Calculated properties

Formula  Symmetry  System  Functional  Remark  Result
orthorhombic Cs3RbOI2  Immm, #71  (001) biaxial strain, ε = +1%  r²SCAN  -  energy relative to the unstrained cell 0.626 meV/atom; mean in-plane stress, positive in tension 0.251 GPa
PdCu2Al3  P4/mmm  -0.8% biaxial strain in the (001) plane  MACE-MPA-0 (machine-learned potential)  -  energy relative to the unstrained cell 0.526 meV/atom; mean in-plane stress, positive in tension -0.747 GPa
MgB4  Pnma  +3.6% biaxial strain in the (001) plane, other dimensions held  GGA-PBEsol  -  energy relative to the unstrained cell 25.45 meV/atom; mean in-plane stress, positive in tension 12.10 GPa
orthorhombic NiZn2O4  Imma, #74  (010) biaxial strain, ε = -0.75%  GGA-PBEsol  -  energy relative to the unstrained cell 1.347 meV/atom; mean in-plane stress, positive in tension -2.167 GPa
trigonal NaBaVF6  P312, #149  (0001) biaxial strain, ε = -1%  SevenNet-l3i5 (machine-learned potential)  -  energy relative to the unstrained cell 0.605 meV/atom; mean in-plane stress, positive in tension -0.558 GPa
rhombohedral BaLaNO  R3m, #160  (0001) biaxial strain, ε = -2.4%  MACE-MPA-0 (machine-learned potential)  -  energy relative to the unstrained cell 13.07 meV/atom; mean in-plane stress, positive in tension -4.526 GPa
trigonal HfTi4S10  P-3m1, #164  under biaxial strain of +3% in the (0001) plane, other dimensions fixed  rev-vdW-DF2  -  energy relative to the unstrained cell 17.20 meV/atom; mean in-plane stress, positive in tension 4.556 GPa
orthorhombic Ni4V2Ge5  Ibam, #72  uniaxial [100] strain of +2%, laterally clamped  PET-MAD-S 1.6 (machine-learned potential)  -  energy relative to the unstrained cell 3.709 meV/atom; uniaxial stress, positive in tension 4.272 GPa
trigonal InCuTiCl6  P312, #149  (0001) biaxial strain, ε = +1.5%  r²SCAN  -  energy relative to the unstrained cell 1.265 meV/atom; mean in-plane stress, positive in tension 0.573 GPa
δ′-dititanium nitride  -  uniaxial [001] strain of +2.4%, laterally clamped  GFN1-xTB (tight binding)  -  energy relative to the unstrained cell 6.198 meV/atom; uniaxial stress, positive in tension 5.551 GPa
bixbyite indium oxide  -  under biaxial strain of +1.5% in the (111) plane, other dimensions fixed  SevenNet-l3i5 (machine-learned potential)  -  energy relative to the unstrained cell 5.855 meV/atom; mean in-plane stress, positive in tension 4.408 GPa
Sn3GeO8  Pmmm  -0.5% biaxial strain in the (010) plane  rigid-ion Morse (force field)  -  energy relative to the unstrained cell 0.908 meV/atom; mean in-plane stress, positive in tension -2.575 GPa
orthorhombic CoAl2SO8  Cmmm, #65  (001) biaxial strain, ε = +1.6%  r²SCAN  doubtful: two programs disagree under PBEsol  energy relative to the unstrained cell 5.378 meV/atom
monoclinic La4As2SbBi  P2/m, #10  uniaxial strain ε = -1.2% along [100]  PET-OMAD-S (machine-learned potential)  -  energy relative to the unstrained cell 0.330 meV/atom; uniaxial stress, positive in tension -0.270 GPa
rhombohedral KNaSr2Cl6  R3, #146  uniaxial [11-20] strain of +2.25%, laterally clamped  GGA-PBEsol  -  energy relative to the unstrained cell 1.252 meV/atom; uniaxial stress, positive in tension 0.748 GPa
stannite copper zinc germanium selenide  I-42m, #121  under biaxial strain of +2.25% in the (110) plane, other dimensions fixed  PET-OMat-S (machine-learned potential)  -  energy relative to the unstrained cell 9.587 meV/atom; mean in-plane stress, positive in tension 2.859 GPa
ScNi3Ga2  P63/mmc  -1% uniaxial strain along [0001]  PET-OMat-S (machine-learned potential)  -  energy relative to the unstrained cell 0.618 meV/atom; uniaxial stress, positive in tension -1.462 GPa
CuAgB2Se4  I-4  +0.5% biaxial strain in the (001) plane  PET-MAD-S 1.6 (machine-learned potential)  -  energy relative to the unstrained cell 0.305 meV/atom; mean in-plane stress, positive in tension 0.534 GPa
orthorhombic ScInTe3  Cmc21, #36  uniaxial strain ε = -4.5% along [100]  rev-vdW-DF2  -  energy relative to the unstrained cell 11.37 meV/atom; uniaxial stress, positive in tension -2.486 GPa
magnesium metagermanate ilmenite  -  uniaxial strain ε = -1% along [1-100]  r²SCAN  -  energy relative to the unstrained cell 1.065 meV/atom; uniaxial stress, positive in tension -3.190 GPa
rhombohedral Sn4Ge5Si5  R3m, #160  (0001) biaxial strain, ε = +1%  PET-OMat-S (machine-learned potential)  -  energy relative to the unstrained cell 1.992 meV/atom; mean in-plane stress, positive in tension 1.215 GPa
rhombohedral AlGa4NP4  R3m, #160  (0001) biaxial strain, ε = -1.5%  r²SCAN  -  energy relative to the unstrained cell 5.838 meV/atom; mean in-plane stress, positive in tension -3.502 GPa
orthorhombic Si8C2SnGe5  Fmm2, #42  applied [100]–[010] shear of +0.75%  PET-OMat-S (machine-learned potential)  -  energy relative to the unstrained cell 0.175 meV/atom; shear stress 0.335 GPa
monoclinic LaAg5Se4  C2/m, #12  under biaxial strain of +1.6% in the (100) plane, other dimensions fixed  GGA-PBEsol  -  energy relative to the unstrained cell 4.498 meV/atom; mean in-plane stress, positive in tension 1.917 GPa